DFT results

* α-aluminium oxide (R-3c, #167), defect pair of a gallium atom occupying an aluminum lattice site and a calcium atom occupying an aluminum lattice site (Ga_Al–Ca_Al): HSE (remark: some electrons of Ca_Al–Ga_Al(-3) may be the host's own) net spin moment (charge -3) 0 μB
* Ge7Si25 (P1, #1), arsenic atom occupying a germanium lattice site (As_Ge), under growth conditions most conducive to the defect, on the 1a site at (1.0, 0.99, 0.25): r²SCAN with HSE06 band edges formation energy with Fermi level at valence band top (charge +1) -0.13 eV, formation energy with Fermi level at valence band top (charge 0) 0.90 eV
* olivine iron(III) phosphate, (101) surface plane, top layer 2 O, then O, from the bulk band edges: HSE ionization potential 9.2 eV
* AgHg2AlTe4 (I-42m, #121), aluminum vacancy (V_Al): r²SCAN+rVV10 with HSE06 band edges transition level above valence band (-2/-3) 0.81 eV, transition level below conduction band (-2/-3) 0.16 eV
* lithium calcium germanate (Li2CaGeO4) (I-42m, #121), neodymium atom occupying a calcium lattice site (Nd_Ca), Δμ at the growth limit of lowest defect ΔHf: r²SCAN with HSE06 band edges formation energy with Fermi level in mid gap -0.41 eV
* GdReB4 (Pbam, #55), (010) surface plane, top layer B, then B and Gd: r²SCAN tensile surface stress averaged over directions 1.0 N/m
* Sc2W3O12 (Pbcn), interstitial H, in the growth that favours it most: r²SCAN with HSE06 band edges formation energy with Fermi level at valence band top (charge +1) -2.35 eV, formation energy with Fermi level at valence band top (charge 0) 2.13 eV, formation energy with Fermi level at valence band top (charge -1) 6.39 eV
* Bi4Ta2O11 (P-1), (101) surface, ending in 2 O (out of BiO2) over Bi (out of BiO2) and Bi, from the bulk band edges: r²SCAN electron affinity 2.5 eV
* CdBe2Se3 (Fdd2, #43), bromine atom occupying a selenium lattice site (Br_Se), 16b position, fractional coordinates 0.03, 0.42, 0.62, optimal growth conditions for forming the defect: r²SCAN with HSE06 band edges formation energy with Fermi level in mid gap 0.76 eV
* AgCuCdGeSe4 (I-4), interstitial H, in the growth that favours it most: r²SCAN+rVV10 with HSE06 band edges formation energy with Fermi level in mid gap 1.39 eV
* diiridium trisulfide (Ir2S3) (Pbcn, #60), (100) surface plane, top layer S, then Ir: r²SCAN calculated gap at face 0.83 eV
* Zr0.767Sc0.233Si (Cmcm, #63), random-alloy phase: r²SCAN volume 18 Å³ per atom